DFT results

Hf2 Ni3 Pt3 Zn3 Zr1 (No. 44) by r²SCAN+rVV10 (remark: doubtful: the cell and its end members may not have kept one structure) -> mixing enthalpy with respect to F-43m HfPtNiZn and F-43m ZrPtNiZn 0.126 meV per atom